Crystal & Case & Method & Result \\
\hline
reconstructed m-HfO₂(001) (initially bare) with 2.8 per nm² of O→2 F substitutions & recoil ejection of HfF from the surface, kick along the outward normal to the group HfF as a whole with ligands that it shared with its neighbours, which has 4 Hf-O, 1 Hf-F and 1 F-Hf bonds to the surface and whose Hf lies 1.21 Å below the highest atom, 1.06 nm² cell at 0 K & r²SCAN & mean Bader charge of the F bonded to it (before the kick) -0.74 e; mean Bader charge of the Hf bonded to it (before the kick) 2.63 e; mean Bader charge of the O bonded to it (before the kick) -1.30 e \\
monolayer MoS₂ containing F_S substitutional defects at 8.6 nm⁻² & recoil ejection of MoF from the surface, kick along the outward normal to the group MoF as a whole with ligands that it shared with its neighbours, which has 3 Mo-S, 2 Mo-F and 2 F-Mo bonds to the surface and whose Mo lies 1.90 Å below the highest atom, 1.40 nm² cell at 0 K & r²SCAN & mean Bader charge of the F bonded to it (before the kick) -0.72 e; mean Bader charge of the Mo bonded to it (before the kick) 1.23 e; mean Bader charge of the S bonded to it (before the kick) -0.52 e \\